Simulation summary

When a-Al0.77La0.18Si0.05Ox is calculated with r²SCAN+rVV10 (remark: a learned potential made the glass; this method failed its lab check; its conductivities tend to be low), the 600 K thermal conductivity by the Allen-Feldman (AF) method is 1.26 W/mK. When amorphous Hf51Ti39Zr10 oxide is calculated with r²SCAN+rVV10 (remark: a learned potential made the glass; this method failed its lab check; its conductivities tend to be low), the 100 K thermal conductivity by the Allen-Feldman (AF) method is 0.401 W/mK, the 150 K thermal conductivity by the Allen-Feldman (AF) method is 0.576 W/mK, the 200 K thermal conductivity by the Allen-Feldman (AF) method is 0.711 W/mK, the 250 K thermal conductivity by the Allen-Feldman (AF) method is 0.811 W/mK, the 400 K thermal conductivity by the Allen-Feldman (AF) method is 0.978 W/mK and the 500 K thermal conductivity by the Allen-Feldman (AF) method is 1.03 W/mK. When amorphous lanthanum oxynitride (LaO1.225N0.183) is calculated with r²SCAN+rVV10 (remark: a learned potential made the glass; this method failed its lab check; its conductivities tend to be low), the 100 K thermal conductivity by the Allen-Feldman (AF) method is 0.441 W/mK, the 150 K thermal conductivity by the Allen-Feldman (AF) method is 0.560 W/mK, the 200 K thermal conductivity by the Allen-Feldman (AF) method is 0.632 W/mK, the 250 K thermal conductivity by the Allen-Feldman (AF) method is 0.677 W/mK, the 400 K thermal conductivity by the Allen-Feldman (AF) method is 0.738 W/mK and the 500 K thermal conductivity by the Allen-Feldman (AF) method is 0.755 W/mK. We ran r²SCAN+rVV10 on a-S0.36Sb0.33Te0.31 (remark: a learned potential made the glass; this method failed its lab check; its conductivities tend to be low) and found that its 600 K thermal conductivity by the Allen-Feldman (AF) method is 0.167 W/mK. We ran r²SCAN+rVV10 on amorphous Zr50Ti39Nb11 oxide (remark: a learned potential made the glass; this method failed its lab check; its conductivities tend to be low) and found that its 100 K thermal conductivity by the Allen-Feldman (AF) method is 0.480 W/mK, its 150 K thermal conductivity by the Allen-Feldman (AF) method is 0.697 W/mK, its 200 K thermal conductivity by the Allen-Feldman (AF) method is 0.856 W/mK, its 250 K thermal conductivity by the Allen-Feldman (AF) method is 0.969 W/mK, its 400 K thermal conductivity by the Allen-Feldman (AF) method is 1.15 W/mK and its 500 K thermal conductivity by the Allen-Feldman (AF) method is 1.21 W/mK. When a-Zr0.44La0.22Al0.2Hf0.14Ox is calculated with r²SCAN+rVV10 (remark: a learned potential made the glass; this method failed its lab check; its conductivities tend to be low), the 600 K thermal conductivity by the Allen-Feldman (AF) method is 1.01 W/mK. We ran r²SCAN+rVV10 on amorphous In65Ga35 oxide (remark: a learned potential made the glass; this method failed its lab check; its conductivities tend to be low) and found that its 600 K thermal conductivity by the Allen-Feldman (AF) method is 0.885 W/mK. We ran r²SCAN+rVV10 on amorphous hafnium lanthanum silicon barium oxynitride (Hf0.58La0.28Si0.08Ba0.06O1.447N0.236) (remark: a learned potential made the glass; this method failed its lab check; its conductivities tend to be low) and found that its 100 K thermal conductivity by the Allen-Feldman (AF) method is 0.379 W/mK, its 150 K thermal conductivity by the Allen-Feldman (AF) method is 0.501 W/mK, its 200 K thermal conductivity by the Allen-Feldman (AF) method is 0.589 W/mK, its 250 K thermal conductivity by the Allen-Feldman (AF) method is 0.652 W/mK, its 400 K thermal conductivity by the Allen-Feldman (AF) method is 0.750 W/mK and its 500 K thermal conductivity by the Allen-Feldman (AF) method is 0.780 W/mK. We ran r²SCAN+rVV10 on a-Nb0.57La0.43Ox (remark: a learned potential made the glass; this method failed its lab check; its conductivities tend to be low) and found that its 600 K thermal conductivity by the Allen-Feldman (AF) method is 0.787 W/mK. We ran r²SCAN+rVV10 on amorphous silicon titanium oxide (Ti/(Si+Ti) = 0.08) (remark: a learned potential made the glass; this method failed its lab check; its conductivities tend to be low) and found that its 600 K thermal conductivity by the Allen-Feldman (AF) method is 1.10 W/mK. When amorphous Ge10Se90 is calculated with r²SCAN+rVV10 (remark: a learned potential made the glass; this method failed its lab check; its conductivities tend to be low), the 100 K thermal conductivity by the Allen-Feldman (AF) method is 0.120 W/mK, the 150 K thermal conductivity by the Allen-Feldman (AF) method is 0.125 W/mK, the 200 K thermal conductivity by the Allen-Feldman (AF) method is 0.128 W/mK, the 250 K thermal conductivity by the Allen-Feldman (AF) method is 0.129 W/mK, the 400 K thermal conductivity by the Allen-Feldman (AF) method is 0.130 W/mK and the 500 K thermal conductivity by the Allen-Feldman (AF) method is 0.131 W/mK. We ran r²SCAN+rVV10 on a-Se0.81Si0.14Ge0.05 (remark: a learned potential made the glass; this method failed its lab check; its conductivities tend to be low) and found that its 100 K thermal conductivity by the Allen-Feldman (AF) method is 0.112 W/mK, its 150 K thermal conductivity by the Allen-Feldman (AF) method is 0.118 W/mK, its 200 K thermal conductivity by the Allen-Feldman (AF) method is 0.121 W/mK, its 250 K thermal conductivity by the Allen-Feldman (AF) method is 0.123 W/mK, its 400 K thermal conductivity by the Allen-Feldman (AF) method is 0.125 W/mK and its 500 K thermal conductivity by the Allen-Feldman (AF) method is 0.126 W/mK. When amorphous yttrium silicon aluminum oxynitride (Y0.37Si0.33Al0.3O1.317N0.232) is calculated with r²SCAN+rVV10 (remark: a learned potential made the glass; this method failed its lab check; its conductivities tend to be low), the 600 K thermal conductivity by the Allen-Feldman (AF) method is 1.06 W/mK. We ran r²SCAN+rVV10 on a-Te0.59As0.3Ge0.11 (remark: a learned potential made the glass; this method failed its lab check; its conductivities tend to be low) and found that its 100 K thermal conductivity by the Allen-Feldman (AF) method is 0.116 W/mK, its 150 K thermal conductivity by the Allen-Feldman (AF) method is 0.121 W/mK, its 200 K thermal conductivity by the Allen-Feldman (AF) method is 0.122 W/mK, its 250 K thermal conductivity by the Allen-Feldman (AF) method is 0.123 W/mK, its 400 K thermal conductivity by the Allen-Feldman (AF) method is 0.124 W/mK and its 500 K thermal conductivity by the Allen-Feldman (AF) method is 0.124 W/mK. When amorphous Hf54Zr27Y10Si9 oxide is calculated with r²SCAN+rVV10 (remark: a learned potential made the glass; this method failed its lab check; its conductivities tend to be low), the 600 K thermal conductivity by the Allen-Feldman (AF) method is 0.988 W/mK. When a-Y0.38Zn0.36Si0.26Ox is calculated with r²SCAN+rVV10 (remark: a learned potential made the glass; this method failed its lab check; its conductivities tend to be low), the 600 K thermal conductivity by the Allen-Feldman (AF) method is 0.847 W/mK. We ran r²SCAN+rVV10 on amorphous As35Sb12Te53 (remark: a learned potential made the glass; this method failed its lab check; its conductivities tend to be low) and found that its 600 K thermal conductivity by the Allen-Feldman (AF) method is 0.138 W/mK. We ran r²SCAN+rVV10 on amorphous Al79Y21 oxide (remark: a learned potential made the glass; this method failed its lab check; its conductivities tend to be low) and found that its 600 K thermal conductivity by the Allen-Feldman (AF) method is 1.47 W/mK. When a-Te0.48Si0.26As0.14Ge0.12 is calculated with r²SCAN+rVV10 (remark: a learned potential made the glass; this method failed its lab check; its conductivities tend to be low), the 600 K thermal conductivity by the Allen-Feldman (AF) method is 0.133 W/mK. We ran r²SCAN+rVV10 on a-Te0.35Sb0.33Ge0.32 (remark: a learned potential made the glass; this method failed its lab check; its conductivities tend to be low) and found that its 600 K thermal conductivity by the Allen-Feldman (AF) method is 0.160 W/mK. When a-Ta0.5Bi0.34Ti0.16Ox is calculated with r²SCAN+rVV10 (remark: a learned potential made the glass; this method failed its lab check; its conductivities tend to be low), the 600 K thermal conductivity by the Allen-Feldman (AF) method is 0.771 W/mK. We ran r²SCAN+rVV10 on a-Te0.88Ga0.12 (remark: a learned potential made the glass; this method failed its lab check; its conductivities tend to be low) and found that its 600 K thermal conductivity by the Allen-Feldman (AF) method is 0.134 W/mK. We ran r²SCAN+rVV10 on a-Al0.68Mg0.22Si0.1Ox (remark: a learned potential made the glass; this method failed its lab check; its conductivities tend to be low) and found that its 100 K thermal conductivity by the Allen-Feldman (AF) method is 0.561 W/mK, its 150 K thermal conductivity by the Allen-Feldman (AF) method is 0.881 W/mK, its 200 K thermal conductivity by the Allen-Feldman (AF) method is 1.12 W/mK, its 250 K thermal conductivity by the Allen-Feldman (AF) method is 1.30 W/mK, its 400 K thermal conductivity by the Allen-Feldman (AF) method is 1.58 W/mK and its 500 K thermal conductivity by the Allen-Feldman (AF) method is 1.68 W/mK. When amorphous Si55La26Zr19 oxynitride with 35% N is calculated with r²SCAN+rVV10 (remark: a learned potential made the glass; this method failed its lab check; its conductivities tend to be low), the 100 K thermal conductivity by the Allen-Feldman (AF) method is 0.357 W/mK, the 150 K thermal conductivity by the Allen-Feldman (AF) method is 0.491 W/mK, the 200 K thermal conductivity by the Allen-Feldman (AF) method is 0.588 W/mK, the 250 K thermal conductivity by the Allen-Feldman (AF) method is 0.658 W/mK, the 400 K thermal conductivity by the Allen-Feldman (AF) method is 0.782 W/mK and the 500 K thermal conductivity by the Allen-Feldman (AF) method is 0.825 W/mK.